[r²SCAN] tetragonal BaMg2Si2(116) surface (I4/mmm): work function = 3.43 eV
[r²SCAN] orthorhombic SrCu2ZnSe3(011) surface (Pnma): surface energy γ = 0.43 J m⁻²
[r²SCAN] trigonal Zr5CdP4Te2 (P-3m1): net spin moment = 0.00 μB/atom
[GGA-PBEsol] Ac2RuRhGe2 (P-4m2): B0 = 65 GPa